crystal, case, functional, remark, energy of the heaped or upright form less the flat-lying form [eV]
6-atom tantalum nucleus on the clean TiC(100) surface, unreacted on the surface, RPBE, "the same calculation in r2SCAN+rVV10 missed its lab check; a larger cell may hold a lower, longer shape", 0.73
4-atom W cluster on CH3-covered Si(111) with full coverage of one CH3 on each top-layer Si atom, unreacted on the surface, r2SCAN+rVV10, this method missed its lab check; rests on an intact structure that is metastable against reacting with the surface; the program warned about an electronic state, -0.34
6-atom Al cluster on the Rh(111) surface, unreacted on the surface, r2SCAN+rVV10, "this method missed its lab check; a larger cell may hold a lower, longer shape; the program warned about an electronic state; the slab's magnetism may be an artefact", 2.63
a 4-atom Co cluster on bare β-Mo2N(001), unreacted with the surface, PBEsol, the same calculation in r2SCAN+rVV10 missed its lab check; rests on an intact structure that is metastable against reacting with the surface, 1.27
a 4-atom Ni cluster on monolayer h-BN, unreacted with the surface, HSE06+D3(BJ)//r2SCAN+rVV10, the same calculation in r2SCAN+rVV10 missed its lab check; the program warned about an electronic state, -0.25
Rh_2 cluster on 1L-MoSe2, unreacted on the surface, r2SCAN+rVV10, this method missed its lab check; rests on an intact structure that is metastable against reacting with the surface, 1.33
Ru_6 cluster on the clean m-ZrO2(-111) surface, unreacted on the surface, r2SCAN+rVV10, this method missed its lab check; the program warned about an electronic state; the flat form isn't level, -1.58
Ir_4/α-cristobalite SiO2(101) with 4.9 single Si–OH groups per nm², unreacted on the surface, HSE06+D3(BJ)//r2SCAN+rVV10, the same calculation in r2SCAN+rVV10 missed its lab check; may include a change of the surface itself; rests on an intact structure that is metastable against reacting with the surface; the flat form isn't level, -0.22